DFT results

BaAu2SiTe3Se (P1) / hybrid DFT (HSE06) / lowest optical phonon at the zone centre (negative if imaginary): 22.62 cm⁻¹
BaCdPt2Ga (I-4m2) / DFT-PBEsol (remark: doubtful: it relaxed to a cell whose proportions differ from the given one's by over 8%; without LO-TO splitting) / highest zone-center phonon: 165 cm⁻¹
ordered Mg0.2Zn0.8O (I4/m) / RPA@r²SCAN / formation energy: -1.9 eV per atom
Mg2Au3Zn3 (Amm2) / DFT-PBEsol / volume: 16 Å³ per atom
Ga3PAsSb (P3m1) / DFT-PBEsol / bulk modulus: 65 GPa
anticotunnite lithium sulphide, (100) biaxial strain, ε = -0.5% / DFT (r2SCAN) / lowest optical phonon at the zone centre (negative if imaginary): 86.65 cm⁻¹ / mean electronic relative permittivity: 4.099 / long-wavelength refractive index (mean over directions): 2.025
MgCd2S3 (P3m1), +2.4% biaxial strain in the (0001) plane / DFT-PBEsol / hole mass (harmonic mean over directions): 0.441 m_e / energy relative to the unstrained cell: 8.131 meV/atom / mean in-plane stress, positive in tension: 2.366 GPa
Cu3Au-type CrPt3 / SCAN (remark: doubtful: it includes the strain energy of another functional's geometry) / formation energy: -0.5 eV per atom
Ta2WVC4 (Pmm2) / DFT (LDA) / formation energy: -0.2 eV per atom
MgSi2 (R-3m) / DFT (r2SCAN) / elastic constant C13: 32.68 GPa / elastic constant C33: 114.6 GPa / elastic constant C44: 28.57 GPa / Poisson's ratio (Hill average): 0.255 / longitudinal speed of sound in a polycrystal: 7.351 km/s / transverse speed of sound in a polycrystal: 4.218 km/s
ordered Al0.5In0.5P0.25As0.25Sb0.5 (Cm), -1% strain applied along the [100] axis / DFT (r2SCAN) / lowest optical phonon at the zone centre (negative if imaginary): 38.59 cm⁻¹
La2AlTe (P4/mmm), on the lattice of La2GaTe / DFT (r2SCAN) / mean distance to the nearest neighbour: 3.202 Å / mean distance from the Al site to its 6 nearest neighbours: 3.205 Å
MoPtGe (P2_1/m) / DFT (r2SCAN) / lowest optical phonon at the zone centre (negative if imaginary): 59.76 cm⁻¹
Cs2PdH2 (I4/mmm) / DFT (r2SCAN) / volume: 27 Å³ per atom
BeZn4S5 (R3m) / DFT (r2SCAN) (remark: without LO-TO splitting) / highest zone-center phonon: 598 cm⁻¹
indium bismuthide (P4/nmm) / r²SCAN-L / density of states within about 0.2 eV of the Fermi level: 0.306 states/eV per atom / mean Fermi velocity: 6.248 10⁵ m/s
Hf3InN4 (Pm-3m) / MACE-MPA-0 (machine-learned potential) / bulk modulus: 264 GPa
Li3PTe4 (P-43m) / PET-OMAD-S (machine-learned potential) / shear modulus (Hill average): 3.14 GPa / Young's modulus (Hill average): 8.28 GPa / elastic constant C11: 14.78 GPa / elastic constant C12: 4.04 GPa / elastic constant C44: 2.16 GPa / Poisson's ratio (Hill average): 0.319
Zr3N2 (R-3m), pressurized to 3 GPa / DFT (LDA) (remark: doubtful: the average over energy may be far from the value at the Fermi level itself, and can even change the other way) / density of states within about 0.2 eV of the Fermi level: 0.523 states/eV per atom
ordered InP0.4Sb0.6 (Imm2) / DFT-PBEsol / bulk modulus: 50 GPa
NaErSe2 (R-3m) / HSE12s (remark: doubtful) / calculated band gap: 2.7 eV
Li3Ag2AuF6 (C2/m) / HISS+SOC / lowest optical phonon at the zone centre (negative if imaginary): 66.62 cm⁻¹
CsRb2InBr3Cl (Pm) / DFT-PBEsol / electron effective mass: 0.64 electron masses
ordered NaMg0.5Hg0.5F3 (R3), -0.5% strain applied along the [1-100] axis / DFT (r2SCAN) / energy relative to the unstrained cell: 0.061 meV/atom / uniaxial stress, positive in tension: -0.291 GPa